Computed values

Formula, System, Functional, Remark, Result
free-standing 1H-MoS2 monolayer with one top-face S monovacancy and a single H atom on the sheet, landing site when arriving from above, rev-vdW-DF2 on r²SCAN+rVV10 geometries, -, total magnetic moment μ_tot (spin contribution) 1 μ_B
interstitial O near the interface of Hf0.5Zr0.5O2/SiO2 on Si(001), "0.1 Å into the amorphous Hf0.5Zr0.5O2 from interface 2, the first interface of SiO2 with Hf0.5Zr0.5O2, bonded to 1 Si + 2 Zr at charge 0, bonded to 1 Si + 2 Zr at charge -2", HSE06, one site in one model; the defect moves or rebonds away from this site; its depth differs with its charge, "net spin moment of the cell at charge -2 0.00 μ_B; nearest-neighbor distance of the O atom, to Si, charge state -2 1.632 Å; intrinsic atomic orbital (IAO) partial charge of O in charge state -2 -0.88 e"
V_O–H complex near the a-HfO2/a-Al2O3 interface, 0.9 Å into the a-HfO2 from interface 1, HSE06, one site in one model; the passivant doesn't stay bonded at the defect, "net spin moment of the cell at charge +3 0.00 μ_B; nearest-neighbor distance of the H atom, to O, charge state +3 0.977 Å; intrinsic atomic orbital (IAO) partial charge of H in charge state +3 0.39 e"
Ge on Hf's site near the interface of monoclinic HfO2(001) on amorphous SiO2, "0.5 Å into the monoclinic HfO2 from interface 2, at a site bonded to 7 O", HSE06, one site in one model, "net spin moment of the cell at charge +1 1 μ_B; nearest-neighbor distance of the Ge atom, to O, charge state +1 1.697 Å; intrinsic atomic orbital (IAO) partial charge of Ge in charge state +1 1.62 e; largest atomic Hirshfeld spin population, on O, charge state +1 0.69 μ_B"
V_O near the SiO2/4H-SiC(1-100) interface, "at a depth of 0.4 Å in amorphous SiO2 from interface 1, 2-fold coordinated by Si", HSE06, one site in one model; its rebonding leaves an atom further out short of a bond; involves a charge that breaks a bond of the interface's own, net spin moment of the cell at charge -2 0.00 μ_B; shortest Si-Si distance across the vacancy in charge state -2 3.65 Å
"Cr on the W sublattice in 2D Janus WSSe (2H, free-standing monolayer)", -, HSE06, "may be a broken-symmetry spin state; such sites, shapes and spins missed their lab check", net spin magnetic moment (q = +1) 1 μ_B; net spin magnetic moment (q = 0) 0.0 μ_B; net spin magnetic moment (q = -1) 1 μ_B
a Ga dangling bond (backed by three N) with added OH near the interface of SiO2 on the polar faces of Al0.25Ga0.75N, "0.6 Å into the Al0.25Ga0.75N from interface 1, the metal face, (0001), of Al0.25Ga0.75N against SiO2", HSE06, one site in one model, "net spin moment of the cell at charge +1 1 μ_B; largest atomic Hirshfeld spin population, on O, charge state +1 0.44 μ_B"
an O vacancy with added NH near the interface of amorphous La2O3 on amorphous SiO2, 0.5 Å into the amorphous La2O3 from interface 1, HSE06, one site in one model; the passivant doesn't stay bonded at the defect; its depth differs with its charge, net spin moment of the cell at charge +4 0.00 μ_B
single Si vacancy in the near-interface region of Al2O3 on (001)-oriented Si, "4.6 Å into the Si from interface 2, the lower (001) face of Si against Al2O3, at a site bonded to 4 Si", HSE06, one site in one model, "net spin moment of the cell at charge -1 1 μ_B; shortest Si-Si distance across the vacancy in charge state -1 2.60 Å; largest atomic Hirshfeld spin population, on Si, charge state -1 0.41 μ_B"
interstitial C near the interface of Al2O3 on 4H-SiC(0001), "4.0 Å into the amorphous Al2O3 from interface 2, the C face, (000-1), of 4H-SiC against Al2O3, bonded to 1 Al + 2 O at charge +2, bonded to 5 Al at charge -4", HSE06, one site in one model, "net spin moment of the cell at charge -2 0.00 μ_B; nearest-neighbor distance of the C atom, to O, charge state -2 1.597 Å; intrinsic atomic orbital (IAO) partial charge of C in charge state -2 -0.76 e"
Ga dangling bond (backed by two As and one O) with added Cl near the interface of Al2O3 on Ga-terminated GaAs(001), "0.7 Å beneath interface 1 in GaAs, upper cation-terminated (001) GaAs–Al2O3 interface", HSE06, one site in one model; the passivant also bonds to other atoms, "net spin moment of the cell at charge 0 0.00 μ_B; nearest-neighbor distance of the Cl atom, to Ga, charge state 0 2.308 Å; intrinsic atomic orbital (IAO) partial charge of Cl in charge state 0 -0.17 e"
Hf-on-Si substitution near the interface between an orthorhombic Hf0.5Zr0.5O2(100) overlayer and amorphous SiO2, "at a depth of 1.2 Å in amorphous SiO2 from interface 2, 4-fold coordinated by O", HSE06, one site in one model; its rebonding leaves an atom further out short of a bond, "net spin moment of the cell at charge +1 1 μ_B; nearest-neighbor distance of the Hf atom, to O, charge state +1 1.951 Å; intrinsic atomic orbital (IAO) partial charge of Hf in charge state +1 1.62 e; largest atomic Hirshfeld spin population, on O, charge state +1 0.49 μ_B"
oxygen interstitial near the heterointerface of an amorphous HfO2 film on amorphous InGaZnO4, "site 1.1 Å deep on the a-InGaZnO4 side of interface 1, coordination 1 Hf + 1 O + 1 Zn for q = +2, 2 In + 1 Zn for q = -2", HSE06, one site in one model; the defect moves or rebonds away from this site, "net spin moment of the cell at charge +2 0.00 μ_B; shortest bond length of the O atom, to O, charge state +2 1.406 Å; intrinsic atomic orbital (IAO) partial charge of O in charge state +2 -0.55 e"
zinc interstitial near the heterointerface of an amorphous Al2O3 film on amorphous InGaZn4O7, "0.7 Å into the amorphous Al2O3 from interface 1, bonded to 4 O at charge +2", HSE06, one site in one model, "net spin moment of the cell at charge +2 0.00 μ_B; nearest-neighbor distance of the Zn atom, to O, charge state +2 1.912 Å; intrinsic atomic orbital (IAO) partial charge of Zn in charge state +2 1.53 e"
normal Si-Si bond with an extra N atom near the interface of SiO2 on the (001) face of Si0.75Ge0.25 strained to Si, 1.6 Å from interface 1 on the Si0.75Ge0.25 side, HSE06, one site in one model; its rebonding leaves an atom further out short of a bond, "net spin moment of the cell at charge 0 1 μ_B; nearest-neighbor distance of the N atom, to Si, charge state 0 1.724 Å; intrinsic atomic orbital (IAO) partial charge of N in charge state 0 -1.10 e; largest atomic Hirshfeld spin population, on Ge, charge state 0 0.34 μ_B"
one O2 molecule on free-standing monolayer h-BN with a triangular 16-atom hole (ten B and six N) whose 12 rim atoms are replaced by O, "the relaxed defect's two sides differ, and one is called the upper, in its physisorption well on the upper side", rev-vdW-DF2 on r²SCAN+rVV10 geometries, -, total magnetic moment μ_tot (spin contribution) 2 μ_B
one H atom on free-standing monolayer h-BN with a single-ring six-atom nanopore, at the landing position, RPBE-D3(0) on r²SCAN+rVV10 geometries, -, total magnetic moment μ_tot (spin contribution) 1 μ_B
an O vacancy with added F near the interface of amorphous Al2O3 on β-Ga2O3(-201), 0.7 Å into the amorphous Al2O3 from interface 2, HSE06, one site in one model, "net spin moment of the cell at charge +1 0.00 μ_B; nearest-neighbor distance of the F atom, to Al, charge state +1 1.979 Å; intrinsic atomic orbital (IAO) partial charge of F in charge state +1 -0.45 e"
N_O defect near the interface between amorphous HfO2 and the amorphous InGa3Zn2O8 beneath it, "d = 0.6 Å from interface 1 into a-InGa3Zn2O8, first shell 1 Ga / 1 Hf / 1 Zn", HSE06, one site in one model, "net spin moment of the cell at charge +2 1 μ_B; nearest-neighbor distance of the N atom, to O, charge state +2 1.319 Å; intrinsic atomic orbital (IAO) partial charge of N in charge state +2 -0.45 e; largest atomic Hirshfeld spin population, on N, charge state +2 0.60 μ_B"
a W vacancy near the interface of amorphous HfO2 on monolayer WSe2, "3.2 Å into the monolayer WSe2 from interface 1, at a site bonded to 6 Se", HSE06+D3(BJ), one site in one model; the carrier is trapped on other atoms nearby; a broken-symmetry spin state, "net spin moment of the cell at charge -4 0.00 μ_B; shortest Se-Se distance across the vacancy in charge state -4 3.17 Å; largest atomic Hirshfeld spin population, on W, charge state -4 0.54 μ_B"
near-interface N vacancy in Al2O3/Al0.25Ga0.75N(0001), "0.9 Å inside Al0.25Ga0.75N from its N-polar (000-1) interface with Al2O3 (interface 2), bonded to 1 Al and 3 Ga", HSE06, one site in one model, net spin moment of the cell at charge +1 0.00 μ_B; shortest Ga-Ga distance across the vacancy in charge state +1 3.03 Å
gallium interstitial near the heterointerface of an amorphous HfO2 film on amorphous InGaZn4O7, "4.0 Å into the amorphous InGaZn4O7 from interface 2, bonded to 5 O at charge +3", HSE06, one site in one model, "net spin moment of the cell at charge +3 0.00 μ_B; nearest-neighbor distance of the Ga atom, to O, charge state +3 1.891 Å; intrinsic atomic orbital (IAO) partial charge of Ga in charge state +3 0.93 e"
substitutional N on an O site with added H near the amorphous HfO2/amorphous In3GaZn2O8 interface, 2.6 Å into the a-In3GaZn2O8 from interface 1, HSE06, one site in one model; the passivant doesn't stay bonded at the defect, "net spin moment of the cell at charge +1 1 μ_B; largest atomic Hirshfeld spin population, on N, charge state +1 0.76 μ_B"
O vacancy with 2 N in place of 2 O beside it near the interface of amorphous Al2O3 on bixbyite In2O3(001), "in bixbyite In2O3, 0.0 Å from interface 1", HSE06, one site in one model; involves a charge at which two N have bonded as N2 or its anion, net spin moment of the cell at charge +6 0.00 μ_B
interstitial N near the interface of SiO2 on Si3N4, "1.2 Å into the amorphous SiO2 from interface 1, bonded to 1 N at charge +3, bonded to 3 Si at charge -3", HSE06, one site in one model; the defect moves or rebonds away from this site; its depth differs with its charge, "net spin moment of the cell at charge +1 0.00 μ_B; nearest-neighbor distance of the N atom, to Si, charge state +1 1.694 Å; intrinsic atomic orbital (IAO) partial charge of N in charge state +1 -1.15 e"
substitutional N on the Si site with added H near the HfO2/Si(001) interface, "1.8 Å below the upper HfO2/Si(001) interface (interface 1), in the Si", HSE06, one site in one model; its depth differs with its charge, net spin moment of the cell at charge -2 0.00 μ_B
an O vacancy near the interface of amorphous Al2O3 on monolayer WSe2, "3.8 Å into the amorphous Al2O3 from interface 2, at a site bonded to 3 Al", HSE06+D3(BJ), one site in one model, net spin moment of the cell at charge 0 0.00 μ_B; shortest Al-Al distance across the vacancy in charge state 0 2.98 Å
Al vacancy near the pseudomorphic Al0.5Ga0.5N/GaN(0001) interface, "d = 4.1 Å from interface 1 into Al0.5Ga0.5N, the Ga face (0001) of GaN against Al0.5Ga0.5N, 4-fold N coordination", HSE06, one site in one model, "net spin moment of the cell at charge 0 3 μ_B; shortest N-N distance across the vacancy in charge state 0 3.44 Å; largest atomic Hirshfeld spin population, on N, charge state 0 0.62 μ_B"
Ga on Al's site near the interface of amorphous Al2O3 on amorphous InGa3Zn2O8, "4.8 Å into the amorphous Al2O3 from interface 2, at a site bonded to 5 O", HSE06, one site in one model, "net spin moment of the cell at charge 0 0.00 μ_B; nearest-neighbor distance of the Ga atom, to O, charge state 0 1.859 Å; intrinsic atomic orbital (IAO) partial charge of Ga in charge state 0 1.19 e"